{"formula": "tin hafnium oxide glass (Hf/(Sn+Hf) = 0.26)", "xc": "r²SCAN+rVV10", "remark": "a learned potential made the glass; this method failed its lab check; its conductivities tend to be low", "Allen–Feldman κ at 600 K [W/m·K]": 0.932}
{"formula": "HfZrYOx glass (Hf:Zr:Y = 59:21:20)", "xc": "r²SCAN with HSE06's shift", "remark": "a learned potential made the glass", "calculated Tauc optical gap [eV]": 5.337, "n(633 nm)": 2.093}
{"formula": "ZrTaOx glass (Zr:Ta = 53:47)", "xc": "r²SCAN+rVV10", "remark": "a learned potential made the glass", "site-averaged O Born charge [e]": -2.54, "site-averaged Ta Born charge [e]": 6.00, "site-averaged Zr Born charge [e]": 5.39}
{"formula": "Si0.437C0.563:H glass (29 at.% H, density 1.736 g/cm³)", "xc": "r²SCAN+rVV10", "remark": "a learned potential made the glass", "specific heat capacity in the harmonic approximation at 500 K [J g⁻¹ K⁻¹]": 1.24, "specific heat capacity in the harmonic approximation at 600 K [J g⁻¹ K⁻¹]": 1.34}